Computed values

| Compound | Symmetry | Case | Method | Remark | Result |
|---|---|---|---|---|---|
| Ni$_{2}$Au$_{2}$Sn$_{3}$ | Amm2 | - | GGA-PBEsol | - | bulk modulus B 100 GPa |
| WTl$_{2}$OF$_{5}$ | I4mm | - | r²SCAN | - | formation energy -2.30 eV atom⁻¹ |
| Co$_{3}$Ag$_{3}$Cu | Cm | - | GGA-PBEsol | - | DOS near E$_{F}$ (about ±0.2 eV) 0.968 states/eV per atom; spin polarization near the Fermi level -68.93 %; largest single-site spin moment (m$_{max}$) 1.811 μ_B |
| Mn$_{2}$Pd$_{4}$SiGe | Amm2 | spins alternating (110) planes | GGA-PBEsol | - | V/N 14.4 Å³ per atom |
| BaInAlF$_{6}$ | P312 | - | r²SCAN | - | density 3.961 g/cm³; average nearest-neighbor distance ⟨d$_{NN}$⟩ 2.013 Å; unit-cell parameter a 6.096 Å; cell parameter along the c axis 5.120 Å; ⟨d$_{NN}$⟩ (Ba site, 6-fold coordination) 2.566 Å |
| B2Br3I3 | P-6 | at 1 GPa | GW (G0W0@PBEsol) | - | computed electronic band gap 4.36 eV |
| Ti2V4Pd3 | Fmm2 | +3% shear strain between [010] and [001] | r²SCAN | - | average nearest-neighbor distance ⟨d$_{NN}$⟩ 2.560 Å; min. V–1NN distance 2.475 Å; maximum first-shell bond length around vanadium 3.125 Å |
| BaSrLaTaO6 | Cm | +3% uniaxial strain along [001] | MACE-MPA-0 (machine-learned potential) | - | strain-induced change in total energy 6.745 meV/atom; uniaxial stress (+ tensile, − compressive) 4.507 GPa |
| Hf3V4N7 | C2/m | - | r2SCAN+SOC | doubtful: it includes the strain energy of another functional's geometry | formation energy -1.48 eV atom⁻¹ |
| CaLaIr3Rh | R-3m | - | PET-MAD-S 1.6 (machine-learned potential) | - | G$_{VRH}$ 51.95 GPa; aggregate Young's modulus Y (VRH) 140.2 GPa; stiffness matrix element C11 233.2 GPa; stiffness matrix element C12 138.7 GPa; stiffness matrix element C13 101.1 GPa; stiffness matrix element C33 250.5 GPa |
| GeC$_{2}$As$_{4}$ | Pn$\bar{3}$m | - | LAK | - | DOS near E$_{F}$ (about ±0.4 eV) 0.829 states/eV per atom |
| CrInAl2 | I4/mmm | - | GGA-PBEsol | - | DOS near E$_{F}$ (about ±0.4 eV) 0.390 states/eV per atom; largest single-site spin moment (m$_{max}$) 2.213 μ_B |
| CsBiSSe | R3m | +1.6% biaxial strain in the (0001) plane | DD-r2SCANH | - | computed electronic band gap 1.86 eV |
| EuAuBi | P6$_{3}$/mmc | on the lattice of EuCuBi | GGA-PBEsol | doubtful: the average over energy may be far from the value at the Fermi level itself, and can even change the other way | DOS near E$_{F}$ (about ±0.2 eV) 1.149 states/eV per atom; spin polarization near the Fermi level 95.92 % |
| AlB$_{4}$NP$_{4}$ | R3m | - | r²SCAN | - | DOS near E$_{F}$ (about ±0.2 eV) 0.132 states/eV per atom |
| AlIn$_{3}$Ga$_{4}$As$_{6}$Sb$_{2}$ | Pm | - | PET-OMAD-S (machine-learned potential) | without LO-TO splitting | highest phonon wavenumber at q = 0 (without LO–TO splitting) 333 cm⁻¹ |